Calculated properties

- SiH<sub>2</sub>I<sub>2</sub> adsorbed on the CO-precovered Si-terminated NiSi<sub>2</sub>(111) surface (7.8 CO/nm²), A = 1.15 nm²: rev-vdW-DF2 (remark: the surface itself rearranges; the layer rearranges into a lower form than its reference; the layer has a lower arrangement that the search missed; the layer is metastable) maximum I–Si bond distance in the adsorbate 2.46 angstrom, internal Si-H bond length of the adsorbate 1.49 angstrom